1. decomposition of surface-bound CH2CH(CH2)O to surface-bound CH2CH(CH)O and hydrogen adatom on Mo(111): harmonic transition-state theory on optB88-vdW//rev-vdW-DF2 (remark: the same calculation in rev-vdW-DF2 missed its lab check on barriers) log10 of the rate constant of the forward reaction in s⁻¹ at 200 °C 5.0, log10 of the rate constant of the forward reaction in s⁻¹ at 300 °C 6.3, log10 of the rate constant of the forward reaction in s⁻¹ at 400 °C 7.3, common logarithm of the rate constant of the back reaction in s⁻¹ per site, at 300 °C and unit coverages 4.0
2. c-[C(C)CCCCHCH]* → CC(C)CHCHCC* on Ru(10-15): harmonic transition-state theory on rev-vdW-DF2 (remark: this method missed its lab check on barriers) log10 of the rate constant of the forward reaction in s⁻¹ at 200 °C 5.4, log10 of the rate constant of the forward reaction in s⁻¹ at 300 °C 6.8, log10 of the rate constant of the forward reaction in s⁻¹ at 400 °C 7.8, log10 kb(300 °C) in s⁻¹, backward reaction -1.8